At the optPBE-vdW level, a neutral Zn vacancy (site 2 of 3) in BaPtZn4 (Pmma) (24-atom cell) shows an average DOS within approximately ±0.4 eV of the Fermi level of 0.472 states/eV per atom.
According to DFT-r2SCAN, PdCoRu2W2Si6 (Fmm2, orthorhombic) has an E_form of -0.18 eV per atom.
According to DFT-HSE06, Cd3MgSe4 (P-43m, cubic) has a bulk modulus B0 of 50 GPa.
At the DFT-HSE06 level, InSn3Se4 (P4/mmm) shows an average DOS within approximately ±0.4 eV of the Fermi level of 0.168 states/eV per atom.
At the DFT-r2SCAN level, Pd3Ir (I4/mmm, tetragonal) shows an average DOS within approximately ±0.2 eV of the Fermi level of 1.518 states/eV per atom and an average vF of 2.834 10⁵ m/s.
According to DFT-PBEsol, the (11-20) surface of Hf2NiCu3Al2 (P3m1) (4.1 Å film) has an E_surf of 2.02 J/m^2.
At the r2SCAN+rVV10 level, the (100) surface of KNaLaNbO5 (P4/nmm) (8.6 Å film) shows an electron affinity of 1.33 eV.
At the DFT-r2SCAN level, an As-for-Te substitution (site 1 of 4) in Cd7Se3Te4 (R3m, rhombohedral) (1 out of 12) shows a substitution energy of 1.53 eV.
According to DFT-PBEsol, HfY4N5 (I4/m, tetragonal) has a bulk modulus B0 of 191 GPa.
According to MACE-MPA-0 (machine-learned potential), Cu2LaO4 (I4_1/a, tetragonal) has a GH of 45.19 GPa, a VRH-averaged elastic modulus E of 122.0 GPa, an elastic stiffness coefficient c11 of 176.6 GPa, an elastic stiffness coefficient c12 of 98.35 GPa, an elastic stiffness coefficient c13 of 100.4 GPa and an elastic stiffness coefficient c33 of 304.0 GPa.
According to r2SCAN+D3(BJ)-ATM, a P-for-Se substitution in SnHfS3Se (P-1, triclinic) (1 out of 4) has a substitution energy of 2.40 eV.
In the lab, bulk ZnTe (F-43m) shows a band gap of 2.26 eV (298 K). According to DFT-PBEsol, a (110) slab of ZnTe (thickness t = 8.6 Å) has a theoretical band gap Eg of 1.84 eV.
At the DFT-HSE06 level, MgBaAsH (P3m1, trigonal) shows an average volume per atom of 22.4 Å^3/atom.
According to DFT-HSE06, a (001) slab of GeSi4 (I4_1/amd, tetragonal) (H-passivated thin film, t = 6.8 Å) has a theoretical lowest direct band-gap energy E_dir of 2.354 eV.
At the DFT-HSE06 level, a (110) slab of Pt2YMg (Fm-3m, cubic) (thickness t = 4.7 Å) shows a theoretical band gap Eg of 0.00 eV.
At the DFT-PBEsol level, Mn2AgAsTe4 (I-42m, tetragonal) (remark: not the ground state) shows a ρ of 5.448 g/cm³, an average nearest-neighbor distance of 2.687 Å, a unit cell dimension a of 6.321 Å, a lattice parameter c of 12.25 Å and an average distance between Mn and its 4 nearest neighbours of 2.664 Å.